Computed values

DFT-HSE06 predicts that TaLi4H9 (No. 146) has a theoretical lowest direct bandgap of 4.74 eV.
r2SCAN+U gives fayalite (iron(II) orthosilicate) a theoretical lowest direct bandgap of 2.57 eV.
DFT-HSE06 gives Mg6As3P (P42/nmc) a theoretical lowest direct bandgap of 1.91 eV.
DFT-HSE06 predicts that HfHg3Te2Br6 (No. 164) has a theoretical lowest direct bandgap of 3.53 eV.